Within r2SCAN, an O atom (bonded to 1 In, 1 Ga and 2 Zn at 1.84 to 2.18 Å) in underdense amorphous InGaZnO4 of density 5.24 g/cm³ (defect-free, melt-quenched sample 3) (remark: such values missed their lab check; a learned potential made the glass) is found to have an oxygen-17 quadrupolar coupling C_Q of 2.90 MHz and a quadrupole asymmetry parameter η of 0.08.
An O atom (neighbours Ga at 1.92 Å (which has 4 O), Ga at 1.97 Å (5 O), In at 2.20 Å (6 O), In at 2.26 Å (5 O); 2.93 Å from the defect) at interstitial H (charge -1; as H on metal; nearest metals In at 1.9 Å, In at 1.9 Å, Ga at 2.7 Å, Zn at 3.0 Å and Zn at 3.0 Å) in amorphous oxide with a metal composition of In:Ga:Zn = 3:1:1 was studied in LAK on r2SCAN geometries (remark: such values missed their lab check; a learned potential made the glass; usually not the lowest form at this charge; includes a lasting rearrangement of the glass), where its oxygen-17 quadrupolar coupling C_Q equals -1.99 MHz and its quadrupole asymmetry parameter η equals 0.53.
An O atom (bonded to 4 In; 3.69 Å from the defect) at interstitial H (charge -1; as H on metal; nearest metals In at 1.9 Å, In at 2.0 Å, In at 2.4 Å, Ga at 2.7 Å and Ga at 3.2 Å) in amorphous indium gallium oxide with an atomic In:Ga ratio of 2:1 was studied in LAK on r2SCAN geometries (remark: such values missed their lab check; a learned potential made the glass; usually not the lowest form at this charge), where its oxygen-17 quadrupolar coupling C_Q equals -2.16 MHz.
Within LAK on r2SCAN geometries, an O atom (bonded to 1 In and 3 Zn; 3.84 Å from the defect) at interstitial H (charge -1; as H on metal; nearest metals Zn at 1.7 Å, In at 1.8 Å, Zn at 2.6 Å, Ga at 3.2 Å and Zn at 3.2 Å) in amorphous oxide with a metal composition of In:Ga:Zn = 1:1:4 (remark: such values missed their lab check; a learned potential made the glass; usually not the lowest form at this charge) is found to have an oxygen-17 quadrupolar coupling C_Q of 2.15 MHz.
Within HSE06 on r2SCAN geometries, an O atom (bonded to 2 In and 2 Zn at 1.93 to 2.31 Å) in amorphous In-Ga-Zn oxide (In:Ga:Zn = 2:2:1) (defect-free, quenched sample 1) (remark: such values missed their lab check; a learned potential made the glass) is found to have an oxygen-17 quadrupolar coupling C_Q of 3.19 MHz.
Within r2SCAN, an O atom (bonded to 2 In and 2 Ga; 3.00 Å from the defect) at an O vacancy (charge +2; the missing O was bonded to 2 In and 1 Ga; nearest metals In at 2.1 Å, Ga at 2.4 Å, In at 2.8 Å, In at 3.1 Å and In at 3.5 Å) in amorphous indium gallium oxide with an atomic In:Ga ratio of 3:1 (remark: such values missed their lab check; a learned potential made the glass; includes a lasting rearrangement of the glass) is found to have an oxygen-17 quadrupolar coupling C_Q of 2.60 MHz and a quadrupole asymmetry parameter η of 0.18.
Within r2SCAN with semicore states, an O atom (bonded to 1 In and 2 Ga at 1.87 to 2.14 Å) in amorphous indium gallium oxide with an atomic In:Ga ratio of 1:1 (defect-free, melt-quenched sample 3) (remark: such values missed their lab check; a learned potential made the glass) is found to have an oxygen-17 quadrupolar coupling C_Q of 6.42 MHz.
An O atom (bonded to 3 Ga; 2.82 Å from the defect) at interstitial H (charge +1; as a hydroxyl; nearest metals Ga at 2.4 Å, Ga at 2.4 Å, Ga at 2.7 Å, Ga at 2.8 Å and Ga at 3.2 Å) in amorphous oxide with a metal composition of In:Ga:Zn = 1:2:1 was studied in HSE06 on r2SCAN geometries (remark: such values missed their lab check; a learned potential made the glass; includes a lasting rearrangement of the glass), where its oxygen-17 quadrupolar coupling C_Q equals 5.11 MHz.
An O atom (bonded to 1 In, 1 Ga and 1 Zn at 1.84 to 2.25 Å) in amorphous In-Ga-Zn oxide (In:Ga:Zn = 1:1:2) (defect-free, quenched sample 4) was studied in r2SCAN with semicore states (remark: such values missed their lab check; a learned potential made the glass), where its oxygen-17 quadrupolar coupling C_Q equals 3.72 MHz.
Within LAK on r2SCAN geometries, an O atom (bonded to 2 In and 1 Zn; 2.78 Å from the defect) at interstitial H (charge -1; as H on metal; nearest metals Zn at 1.8 Å, In at 1.9 Å, Zn at 2.5 Å, In at 2.7 Å and Ga at 3.3 Å) in amorphous In-Ga-Zn oxide (In:Ga:Zn = 3:1:2) (remark: such values missed their lab check; a learned potential made the glass; usually not the lowest form at this charge; includes a lasting rearrangement of the glass) is found to have an oxygen-17 quadrupolar coupling C_Q of 3.97 MHz.
An O atom (bonded to 4 In; 3.30 Å from the defect) at an O vacancy (charge 0; the missing O was bonded to 1 In and 3 Zn; nearest metals In at 1.5 Å, Zn at 1.7 Å, Zn at 2.4 Å, Zn at 2.4 Å and In at 3.4 Å) in amorphous indium zinc oxide with an atomic In:Zn ratio of 1:1 was studied in HSE06 on r2SCAN geometries (remark: such values missed their lab check; a learned potential made the glass), where its oxygen-17 quadrupolar coupling C_Q equals -2.12 MHz.
Within HSE06 on r2SCAN geometries, an O atom (bonded to 1 In, 2 Ga and 1 Zn; to 2 In, 2 Ga and 1 Zn without the defect; 2.80 Å from the defect) at an O vacancy holding one H (charge -1; as H on metal; the missing O was bonded to 2 In and 1 Ga; nearest metals Ga at 1.7 Å, In at 2.1 Å, Zn at 2.7 Å, In at 3.4 Å and Zn at 3.5 Å) in amorphous In-Ga-Zn oxide (In:Ga:Zn = 4:2:3) (remark: such values missed their lab check; a learned potential made the glass; it may ionize in a larger cell; metals trap two of the electrons, and in HSE06 such forms are almost never as stable as charge +1; includes a lasting rearrangement of the glass) is found to have an oxygen-17 quadrupolar coupling C_Q of -3.97 MHz.